DFT results

formula & symmetry & method & total spin mag. moment incl. SO coupling [μB per formula unit] \\
\hline
La2Ni9Sb & No. 65 & r2SCAN & 1.13 \\
AcAlIO6 & P312 & r2SCAN & 0.97 \\
Rb3CaNp2S6 & No. 12 & r2SCAN+rVV10 & 6.73 \\
Ta2Fe5AlB2 & No. 127 & r2SCAN & 0.06 \\
La5Si2Bi2 & No. 64 & r2SCAN+rVV10 & 2.34 \\
YSc2AuN & No. 123 & r2SCAN & 0.77 \\
Rh3Pt5 & No. 123 & r2SCAN & 1.51 \\
CoIr & No. 8 & r2SCAN & 2.36 \\
Fe2AsTe3 & Pm & r2SCAN & 1.08 \\
Ti6TaIn3 & No. 11 & r2SCAN & 2.29 \\
Zr2IrAu & P4/mmm & r2SCAN & 0.29 \\
Ba8IrIn2 & No. 12 & r2SCAN & 1.91 \\